WGeSi (I4mm), Sn substituting for Ge, 1 in 9 / AM05 (remark: doubtful: it includes the strain energy of another functional's geometry) / substitution energy: 1.22 eV